DFT results

Formula, System, Theory, Remark, Result
cyclic C(CH2CH3)(O)CCHCHCH adsorbed on the Ru(10-15) surface, -, rev-vdW-DF2, -, Bader net charge Q_ads -1.07 e; work function change upon adsorption at one adsorbate per 1.35 nm² -0.41 eV; highest harmonic vibrational frequency of the adsorbate 3054 1/cm
VCp2 adsorbed on α-cristobalite SiO2(101) with 4.9 single silanols per nm², "non-dissociative adsorption, θ = 0.61 nm⁻²", r2SCAN+rVV10, -, sum of the net atomic Bader charges over the adsorbate 0.05 e; E_vac(after adsorption) − E_vac(before adsorption) -0.42 eV; absolute Hirshfeld spin moment of the adsorbate 3.00 μB
Mo((CH3)3CN)2(CH3NCH2)(N(CH3)2) adsorbed on Mo(110) precovered with 24.0 B per nm², 1.75 nm² cell, rev-vdW-DF2, the search may have missed a lower arrangement of the layer, Bader net charge Q_ads -1.46 e; ΔΦ (after minus before adsorption) -1.75 eV; highest harmonic vibrational frequency of the adsorbate 3086 1/cm